We ran DFT (r2SCAN) on Pb2SnCGe2 (#119) and found that its lattice parameter along the a axis is 4.183 Å, its c lattice constant is 18.02 Å, its density ρ is 7.272 g/cm³, its average nearest-neighbour interatomic distance is 2.520 Å, its shortest bond length from C to its first coordination sphere is 2.422 Å and its longest C–X distance (X = first-shell neighbor) is 2.422 Å.
We ran hybrid DFT (HSE06) on Ir3Rb2CsS6 (#8) (under biaxial strain of -2% in the (001) plane) and found that its lattice parameter along the a axis is 6.300 Å, its lattice parameter b is 10.91 Å, its c lattice constant is 7.616 Å, its density ρ is 7.082 g/cm³, its average nearest-neighbour interatomic distance is 2.593 Å and its shortest bond length from Ir to its first coordination sphere is 2.367 Å.